Computed values

Calculations on Co3Ge2Sr (space group P6/mmm, no. 191) with r2SCAN-L yield an electronic density of states near the Fermi level (within about 0.4 eV) of 0.844 states/eV per atom.
With GGA-PBEsol, we obtain for a (001) film of HfAg (about 13 Å thick, with Zr for the outermost Hf) an average nearest-neighbor distance ⟨dNN⟩ of 2.843 Å, a thickness d from the bottommost to the topmost atom of 11.07 Å and a substituent–host nearest-neighbor distance in the film of 2.857 Å.
With r2SCAN+rVV10+SOC, we obtain for Cu substituting for Ni in NiAl (space group I41/amd) (1 in 18) an electronic density of states near the Fermi level (within about 0.4 eV) of 0.245 states/eV per atom.
Calculations on MoPdTi2(1 1 0) (space group Fm-3m, no. 225) (6.6 Å thin film) with HSE12s yield an E_vac − EF of 4.50 eV.
With PET-MAD-S 1.6 (machine-learned potential), we obtain for Hf2ZrIn4 (space group P4/mbm) a mean atomic volume of 23.2 Å³/atom.
With WC, we obtain for the (0001) surface of Rh3Pt (space group P63/mmc) (8.8 Å film) (remark: doubtful: it includes the strain energy of another functional's geometry) a surface energy γ of 2.13 J/m².
With HSE, we obtain for a neutral Al-on-Cr antisite in Mn2Cr3AlSe8 (space group R-3m) (28-atom cell) a calculated max. energy gap near EF of 1.156 eV, a calculated occupied-unoccupied gap of 1.156 eV, a total spin magnetic moment of the cell of 35 μ_B and a largest on-site spin moment of 4.476 μ_B.
Experiment gives undoped CaO3Sn (orthorhombic perovskite, Pnma) a band gap of 4.4 eV. With HSE, we obtain for a lead substitutional on tin in perovskite CaO3Sn (1-in-8 replacement) a calculated max. energy gap near EF of 3.665 eV and a calculated occupied-unoccupied gap of 3.665 eV.
With GGA-PBEsol, we obtain for a chlorine substitutional on sulfur (next to 2 Cu and 1 V) in Cu2RbS4V (space group Ama2, no. 40) (1-in-16 replacement) a total spin magnetic moment of the cell of 1 μ_B and a largest on-site spin moment of 0.774 μ_B.
Calculations on F6MnNaRb2(1 0 0) (space group I4/mmm, no. 139) (11.7 Å thin film) with r2SCAN+rVV10 (remark: doubtful: it includes the strain energy of another functional's geometry) yield a surface energy γ of 0.54 J/m².
With HSE, we obtain for the (010) surface of V3Al (space group Cmmm) (4.2 Å film) an E_vac − EF of 4.80 eV.
With TPSS, we obtain for a neutral molybdenum vacancy (next to 11 Al and 1 Ti) in Al8Mo2Ti (space group Cm, no. 8) (vs. pure elements, 33 atoms/cell) (remark: doubtful: it includes the strain energy of another functional's geometry) a ΔEf of 2.06 eV.
With rMS-RPBEl, we obtain for a bismuth substitutional on tin (next to 6 Se) in ordered Sn0.5Ge0.5S0.75Se1.25 (space group P3m1, no. 156) (1-in-6 replacement) (remark: doubtful: it includes the strain energy of another functional's geometry) a substitution energy of 1.14 eV.
With r²SCAN, we obtain for Hf substituting for Ti in Ti2GaN (space group P63/mmc) (1 in 16) a lattice parameter along the a axis of 3.013 Å, a unit-cell edge length c of 13.30 Å, an average nearest-neighbor distance at the 3-coordinate dopant site of 2.175 Å and a relative change in mean atomic volume of 1.322 %.
With LDA, we obtain for Ca2RuH6 (space group Fm-3m) a calculated band gap of 2.38 eV.
Calculations on BiIrSe (space group P21/c, no. 14) with BEEF-vdW yield a calculated band gap of 0.00 eV.